Computed values

Q: What does SevenNet-l3i5+D3(BJ) (machine-learned potential) give for In2SeS in R3m (+3.38% shear strain between [1-100] and [0001])?
A: The strain energy is 0.838 meV per atom and the shear stress σ$_s$ is 0.285 GPa.

Task: estimate the GGA-PBEsol result for Ba$_2$TiSnO$_6$ in P4/mmm, No. 123 (+0.5% isotropic strain within the (001) plane).
Answer: strain energy 0.564 meV per atom and avg. in-plane stress (+ = tension) 1.579 GPa

Task: estimate the DFT-LDA result for a sheet of SnS2 (+1.5% biaxial strain in its plane).
Answer: strain energy 4.703 meV per atom and mean in-plane stress (σ$_{xx}$ + σ$_{yy}$)/2 (negative in compression) 1.353 N/m

Q: What does GFN1-xTB (tight binding) give for AlB5As6 in Pm (+3% biaxial strain in the (100) plane, other dimensions held)?
A: The strain energy is 24.79 meV per atom and the avg. in-plane stress (+ = tension) is 8.537 GPa.

Q: What does DFT-LDA give for MgPb in P4/mmm, No. 123 (+2.4% isotropic strain within the (001) plane) (remark: doubtful)?
A: The strain energy is 3.789 meV per atom.

Q: What does GGA-PBEsol give for ordered CoGe$_{0.5}$Si$_{0.5}$ in P2$_1$, No. 4 (+4.5% shear deformation between [001] and [010])?
A: The strain energy is 7.871 meV per atom and the shear stress σ$_s$ is 4.953 GPa.

Task: estimate the EAM (force field) result for FePtNi$_6$ in P4/mmm, No. 123 (+1% equibiaxial strain in (110), other strain components zero).
Answer: strain energy 2.883 meV per atom and avg. in-plane stress (+ = tension) 4.015 GPa

Q: What does DFT-LDA give for wurtzite aluminium arsenide (+1.5% [1-100] uniaxial strain)?
A: The strain energy is 1.656 meV per atom and the uniaxial normal stress (compression negative) is 1.630 GPa.

Q: What does PET-OMat-S (machine-learned potential) give for M'-type yttrium orthotantalate (+2% equibiaxial strain in (010), other strain components zero)?
A: The strain energy is 12.21 meV per atom and the avg. in-plane stress (+ = tension) is 7.380 GPa.

Task: estimate the GGA-PBEsol result for t-hafnium dioxide (-2% isotropic strain within the (110) plane) (remark: doubtful).
Answer: strain energy 13.82 meV per atom

Task: estimate the PET-OMAD-S (machine-learned potential) result for SnGeSc4Te8 in C222 (+2% biaxial strain in the (001) plane).
Answer: strain energy 6.152 meV per atom and avg. in-plane stress (+ = tension) 1.626 GPa

Task: estimate the DFT-LDA result for Ge5Si in Imm2 (-3% uniaxial strain along [100]).
Answer: strain energy 9.304 meV per atom and uniaxial normal stress (compression negative) -4.736 GPa

Task: estimate the GGA-PBEsol result for Ba$_2$SrTi$_3$O$_9$ in P4mm, No. 99 (+2.4% isotropic strain within the (001) plane).
Answer: strain energy 13.10 meV per atom and avg. in-plane stress (+ = tension) 7.026 GPa

Task: estimate the SevenNet-0 (machine-learned potential) result for CaHgOS in P6$_3$mc, No. 186 (+0.8% isotropic strain within the (0001) plane).
Answer: strain energy 0.957 meV per atom and avg. in-plane stress (+ = tension) 0.923 GPa

Q: What does rigid-ion Morse (force field) give for ordered Ge$_{0.5}$Si$_{0.5}$O$_2$ in C2, No. 5 (-0.75% isotropic strain within the (001) plane)?
A: The strain energy is 0.733 meV per atom and the avg. in-plane stress (+ = tension) is -0.816 GPa.

Q: What does PET-OMAD-S (machine-learned potential) give for Mg$_2$Cd$_3$ZnTe$_6$ in C222, No. 21 (-0.5% [100] uniaxial strain)?
A: The strain energy is 0.063 meV per atom and the uniaxial normal stress (compression negative) is -0.121 GPa.

Q: What does PET-OMat-S (machine-learned potential) give for Ta10Ge3Si3 in Fmm2 (+1% uniaxial strain along [100])?
A: The strain energy is 1.584 meV per atom and the uniaxial normal stress (compression negative) is 3.076 GPa.

Task: estimate the GGA-PBEsol result for FeCoNi$_2$ in Pmma, No. 51 (-1.6% isotropic strain within the (001) plane) (remark: doubtful).
Answer: strain energy 8.229 meV per atom

Q: What does MACE-MPA-0+D3(BJ) (machine-learned potential) give for antimony(III) sulfide in C2/m, No. 12 (-1.5% isotropic strain within the (001) plane)?
A: The strain energy is 2.115 meV per atom and the avg. in-plane stress (+ = tension) is -0.955 GPa.

Q: What does SevenNet-0 (machine-learned potential) give for ordered Sc$_{0.6}$Al$_{0.4}$N in R-3m, No. 166 (+2% isotropic strain within the (11-20) plane)?
A: The strain energy is 10.46 meV per atom and the avg. in-plane stress (+ = tension) is 7.997 GPa.

Task: estimate the GGA-PBEsol result for ordered Mg$_{0.5}$Zn$_{0.5}$O in P3m1, No. 156 (-3% [11-20] uniaxial strain).
Answer: strain energy 4.337 meV per atom and uniaxial normal stress (compression negative) -3.827 GPa

Task: estimate the r2SCAN+D3(BJ) result for arsenic(III) iodide in R-3, No. 148 (-0.8% [1-100] uniaxial strain).
Answer: strain energy 0.203 meV per atom and uniaxial normal stress (compression negative) -0.192 GPa

Q: What does GGA-PBEsol give for Tl$_2$CdGeTe$_4$ in I-42m, No. 121 (-1% [001] uniaxial strain)?
A: The strain energy is 0.478 meV per atom and the uniaxial normal stress (compression negative) is -0.468 GPa.

Task: estimate the EAM (force field) result for Ni3Au in R-3m (+0.75% shear strain between [1-100] and [11-20]).
Answer: strain energy 0.099 meV per atom and shear stress σ$_s$ 0.332 GPa

Q: What does PET-OMAD-S (machine-learned potential) give for TiTaSiGe in Pmm2, No. 25 (+1.6% equibiaxial strain in (010), other strain components zero)?
A: The strain energy is 7.064 meV per atom and the avg. in-plane stress (+ = tension) is 4.413 GPa.

Q: What does r2SCAN meta-GGA give for InGaPAs in R3m (-0.75% uniaxial strain along [0001])?
A: The strain energy is 0.564 meV per atom and the uniaxial normal stress (compression negative) is -0.948 GPa.

Task: estimate the PET-OMAD-S (machine-learned potential) result for Hf2MoN3 in P-3m1 (-1.2% biaxial strain in the (0001) plane).
Answer: strain energy 4.280 meV per atom and avg. in-plane stress (+ = tension) -4.655 GPa

Task: estimate the GGA-PBE result for Y$_2$ScNbO$_7$ in Cm, No. 8 (+2.4% isotropic strain within the (010) plane).
Answer: strain energy 8.778 meV per atom and avg. in-plane stress (+ = tension) 3.765 GPa

Q: What does SevenNet-0+D3(BJ) (machine-learned potential) give for MgSiNSb in P3m1, No. 156 (-2% [0001] uniaxial strain) (remark: doubtful: it relaxed to a cell whose proportions differ from the given one's by over 8%)?
A: The strain energy is 2.232 meV per atom and the uniaxial normal stress (compression negative) is -1.898 GPa.

Task: estimate the PET-MAD-S 1.6 (machine-learned potential) result for YSc$_4$N$_5$ in Immm, No. 71 (-2% isotropic strain within the (100) plane).
Answer: strain energy 13.54 meV per atom and avg. in-plane stress (+ = tension) -9.396 GPa

Q: What does AM05 give for Y2OTe2 in P-6m2 (+2% uniaxial strain along [0001])?
A: The strain energy is 5.221 meV per atom and the uniaxial normal stress (compression negative) is 3.107 GPa.

Q: What does SevenNet-l3i5 (machine-learned potential) give for KLaIrO$_4$ in I4mm, No. 107 (+0.75% isotropic strain within the (110) plane)?
A: The strain energy is 0.926 meV per atom and the avg. in-plane stress (+ = tension) is 1.367 GPa.